Calculated properties

When a Si vacancy near the SiO2/relaxed Si0.25Ge0.75(001) interface (2.4 Å into the Si0.25Ge0.75 from interface 1, at a site bonded to 2 Ge + 2 Si, Fermi level at the VBM of Si0.25Ge0.75, against Si) is calculated with HISS (remark: one site in one model; includes a wider rearrangement of the stack; not checked against measurements), the ΔE_f, charge state -1 is 3.88 eV.
We ran rev-vdW-DF2 on CH2 adsorbed on Ir(111) precovered with 3.1 acac per nm² (1.61 nm² cell, acac: acetylacetonate) (remark: this method missed its lab check on clean surfaces; the layer rearranges into a lower form than its reference; the layer has a lower arrangement that the search missed; the search may have missed a lower arrangement of the layer) and found that its formation energy with CH4(g) and H2(g) as reference states is 0.98 eV.
We ran HSE06 hybrid DFT on As substituting for Ga near the pseudomorphic In0.5Ga0.5As/InP(001) interface (8.1 Å into the In0.5Ga0.5As from interface 1, at a site bonded to 4 As, Fermi level at the VBM of In0.5Ga0.5As, against grey As and α-Ga) (remark: one site in one model; a hybrid's energy for a metal is a doubtful reference; not checked against measurements) and found that its ΔE_f, charge state +2 is 1.63 eV, its ΔE_f, charge state +1 is 1.80 eV and its ΔE_f, charge state 0 is 2.26 eV.
When HCOO/Mo(321) with 1.8 acac nm⁻² preadsorbed (1.67 nm² cell, acac: acetylacetonate) is calculated with r2SCAN+rVV10//rev-vdW-DF2 (remark: the same calculation in rev-vdW-DF2 missed its lab check on clean surfaces; the layer has a lower arrangement that the search missed), the E_form (ref. H2O(g), CH4(g), H2(g)) is -0.51 eV.
When C2H5 adsorbed on Ru(0001) precovered with 9.8 CO per nm² (1.02 nm² cell) is calculated with RPBE//rev-vdW-DF2 (remark: the same calculation in rev-vdW-DF2 missed its lab check on clean surfaces), the formation energy with CH4(g) and H2(g) as reference states is 2.50 eV and the shift in adsorption energy vs. the clean surface (positive if weaker) is 0.86 eV.
When O_i point defect near the interface of a-HfO2 on a-InGa3Zn2O8 (0.7 Å into the amorphous HfO2 from interface 1, bonded to 1 O at charge +2, bonded to 2 Hf + 2 Zn at charge -2, Fermi level at the VBM of amorphous InGa3Zn2O8, against O2 molecules) is calculated with HSE06 hybrid DFT (remark: one site in one model; not converged with the cell's size; not checked against measurements), the ΔE_f, charge state +2 is -2.02 eV.
We ran HSE06 hybrid DFT on Cl on O's site in amorphous In-Ga-Zn oxide (In:Ga:Zn = 5:1:6) (at an O site originally bonded to Zn at 1.94 Å, Zn at 1.97 Å, Zn at 2.03 Å, In at 2.10 Å, Fermi level at the conduction band minimum, against ½Cl2 and ½O2) (remark: a learned potential made the glass; not checked against measurements; one site in one model; includes a lasting rearrangement of the glass) and found that its ΔE_f (charge +1) is 1.19 eV.
We ran rev-vdW-DF2 on the SiH2Cl/NiSi(111) adsorption system (Ni/Si-terminated, 2.6 PF3/nm² preadsorbed) (1.16 nm² cell) (remark: this method missed its lab check on clean surfaces) and found that its E_form (ref. SiH4(g), HCl(g), H2(g)) is -1.75 eV and its shift in adsorption energy vs. the clean surface (positive if weaker) is 0.01 eV.